Calculations on In2Al4P5Sb (P3m1) with TASK yield a hole effective mass mh* harmonically averaged over directions of 0.306 mₑ.